Crystal, Symmetry, System, Method, Remark, Result, measured
CsO2Cl, Cmcm, (100)-plane biaxial strain: -1.5%, HSE06+BSE, -, binding energy of the lowest direct exciton 3.267 eV, -
CO2, R-3m, P = 1 GPa, HSE06+BSE, -, binding energy of the lowest direct exciton 5.047 eV; energy of the lowest bright exciton 8.001 eV; onset of strong absorption (10 per μm) 7.767 eV; reflectance at 589 nm 4.650 %; refractive index at 589 nm 1.550, "CO2 (solid, Pa-3) at ambient pressure: refractive index = 1.41 (at 589 nm)"
H4NiO2I2, Pmna, P = 2.5 GPa, G0W0+BSE, -, binding energy of the lowest direct exciton 2.618 eV, -
Na2AlBO4, I-4, -, HSE06+BSE, -, binding energy of the lowest direct exciton 1.036 eV; refractive index at 589 nm with excitons 1.651, -
C6H8B2Se4, P-1, -, HSE06+BSE, -, binding energy of the lowest direct exciton 0.832 eV; energy of the lowest bright exciton 2.425 eV, -
CTe2, P42/mnm, -, G0W0+BSE, -, binding energy of the lowest direct exciton 0.896 eV, -
CaF2, P63/mmc, at 4 GPa, HSE06+BSE, -, binding energy of the lowest direct exciton 1.092 eV; energy of the lowest bright exciton 7.348 eV; refractive index at 589 nm with excitons 1.627, "CaF2 (Fm-3m) at ambient pressure: exciton binding energy = 1 eV (single crystal, from exciton peak to conduction band bottom, spectra accuracy about 0.6 eV, X-ray emission/quantum yield spectra), refractive index = 1.4 (average value)"
Ac2CrAlO6, P4/mmm, -, HSE06+BSE, not the ground state, binding energy of the lowest direct exciton 2.381 eV, -
CsHI2, I4/mcm, -, HSE06+BSE, -, binding energy of the lowest direct exciton 0.942 eV; energy of the lowest bright exciton 3.943 eV; refractive index at 589 nm with excitons 2.069, -
CsKTeF6, P312, -, HSE06+BSE, -, binding energy of the lowest direct exciton 2.188 eV; energy of the lowest bright exciton 3.225 eV; onset of strong absorption (10 per μm) 3.161 eV; reflectance at 589 nm 5.449 %; refractive index at 589 nm 1.609, -
LaLiTiO4, P4/nmm, at 9 GPa, HSE06+BSE, doubtful, binding energy of the lowest direct exciton 0.559 eV; energy of the lowest bright exciton 4.041 eV; refractive index at 589 nm with excitons 2.135, -
Sr4TaVN2O6, Amm2, -, HSE06+BSE, -, binding energy of the lowest direct exciton 0.525 eV; energy of the lowest bright exciton 1.916 eV, -
Gd2CN2O2, P-3m1, +1.5% biaxial strain in the (0001) plane, HSE06+BSE, doubtful, binding energy of the lowest direct exciton 0.680 eV; refractive index at 589 nm with excitons 2.053, -
Ge6H12N3OP, R3m, -, HSE06+BSE, -, binding energy of the lowest direct exciton 1.234 eV; refractive index at 589 nm with excitons 1.986, -
GeH2Cl2, C2/m, -, HSE06+BSE, -, binding energy of the lowest direct exciton 0.682 eV; refractive index at 589 nm with excitons 2.238, -
PbZrO3, R-3, -, G0W0+BSE, -, binding energy of the lowest direct exciton 0.621 eV; energy of the lowest bright exciton 4.374 eV; refractive index at 589 nm with excitons 2.294, "PbZrO3 (Pbam): refractive index = 2.2 (at 589 nm, greatest principal value)"